TM predicts that rock-salt MgTe has an onset of strong absorption (10 per μm) of 2.689 eV, a reflectance at 589 nm of 30.23 %, a refractive index at 589 nm of 3.442, an extinction coefficient at 589 nm of 0.002, a refractive index at 193 nm of 1.391 and an extinction coefficient at 193 nm of 2.702.
evGW0@r2SCAN gives YCuW2O8 (P-1) an onset of strong absorption (10 per μm) of 3.100 eV, a reflectance at 589 nm of 16.29 %, a refractive index at 589 nm of 2.353, an extinction coefficient at 589 nm of 0.000, a refractive index at 193 nm of 2.790 and an extinction coefficient at 193 nm of 1.115.
EV93 predicts that orthorhombic GaAl3P4 (Pmm2, no. 25) (-0.75% biaxial strain in the (100) plane ({110} of the parent cubic lattice)) has an onset of strong absorption (10 per μm) of 3.499 eV, a reflectance at 589 nm of 26.39 %, a refractive index at 589 nm of 3.113, an extinction coefficient at 589 nm of 0.001, a refractive index at 193 nm of 1.308 and an extinction coefficient at 193 nm of 3.226.
revTPSS gives Ga5AlN5As (P3) an onset of strong absorption (10 per μm) of 3.195 eV, a reflectance at 589 nm of 24.21 %, a refractive index at 589 nm of 2.931, an extinction coefficient at 589 nm of 0.124, a refractive index at 193 nm of 2.368 and an extinction coefficient at 193 nm of 1.785.
r²SCAN gives monoclinic YInCu2Sn2S6 (C2, no. 5) an onset of strong absorption (10 per μm) of 1.854 eV, a reflectance at 589 nm of 32.87 %, a refractive index at 589 nm of 3.497, an extinction coefficient at 589 nm of 0.783, a refractive index at 193 nm of 1.851 and an extinction coefficient at 193 nm of 2.042.
r²SCAN gives orthorhombic Li2SiS3 (Imm2, no. 44) an onset of strong absorption (10 per μm) of 4.750 eV, a reflectance at 589 nm of 14.49 %, a refractive index at 589 nm of 2.229, an extinction coefficient at 589 nm of 0.003, a refractive index at 193 nm of 2.383 and an extinction coefficient at 193 nm of 1.417.
r2SCAN+D3(BJ) gives monoclinic In2Ga2Te5S (Cm, no. 8) an onset of strong absorption (10 per μm) of 1.734 eV, a reflectance at 589 nm of 36.80 %, a refractive index at 589 nm of 3.806, an extinction coefficient at 589 nm of 0.994, a refractive index at 193 nm of 1.472 and an extinction coefficient at 193 nm of 2.280.
HSE predicts that monoclinic IrP2 (P2_1/c, no. 14) has an onset of strong absorption (10 per μm) of 2.548 eV, a reflectance at 589 nm of 36.17 %, a refractive index at 589 nm of 4.017, an extinction coefficient at 589 nm of 0.038, a refractive index at 193 nm of 2.564 and an extinction coefficient at 193 nm of 2.578.